First-principles data

Calculations on Fe₃Pt₂Ni (space group #123) with PET-OMat-S (machine-learned potential) yield an enthalpy of formation of -0.2 eV/atom.
Calculations on a (110)-oriented Pd₂NiAu₃Sn₆ surface (space group #12) (d_slab = 4.0 Å) with r2SCAN yield a mean nearest-neighbour distance of 2.646 Å, a vertical distance between the film's topmost and bottommost nuclei of 3.480 Å and a smallest interatomic separation of 2.570 Å.